{"formula": "P1 Rh1 S1", "sg": "Pca21", "xc": "r2SCAN+rVV10", "computed band gap [eV]": 1.67}
{"formula": "3R-ZrCl2", "case": "start: r²SCAN", "xc": "GW (G0W0@r2SCAN)", "computed band gap [eV]": 1.45}